Al1 Ni1 V1 (P4mm); DFT-r2SCAN; shear modulus μ 82 GPa; E 213 GPa
Ba1 S3 Te1 (Pnma); r2SCAN+rVV10; shear modulus μ 17 GPa; E 44 GPa
Ca2 I1 Na1 O6 (P2₁/c); r2SCAN+rVV10; shear modulus μ 54 GPa; E 135 GPa
Li7 O16 W5 (P1); r2SCAN+U; shear modulus μ 48 GPa; E 123 GPa
Co1 In1 Sc2 (P4/mmm); DFT-r2SCAN; volume per atom 19.1 A^3/atom
Cd4 Hg1 Te5 (R3m); derived from DFT (r2SCAN); energy gap E_g of the r²SCAN calculation used as input to G₀W₀ 0.65 eV
S1 Sc2 Se2 (Fddd); r2SCAN+rVV10; crystal density 4.07 g cm⁻³; E_compound − E_competing phases 4 meV/atom; cohesive energy E_c 5.43 eV per atom
Al2 N1 P1 (R3̄m); DFT-r2SCAN; formation energy -0.80 eV per atom